[r2SCAN+rVV10] freestanding (101)-oriented rutile GeO₂ (P42/mnm) film 6 cation layers thick, both faces substituted, each with 2 × (NH instead of O) per 46 Å², 2×1 cell (remark: not checked against measurements): longitudinal surface stress along the 8.81 Å edge of the surface cell (negative if compressive) = -5.32 N/m, transverse surface stress (90° to the 8.81 Å cell axis, tensile > 0) = -2.10 N/m, absolute in-plane shear surface stress parallel to the 8.81 Å cell edge = 0.02 N/m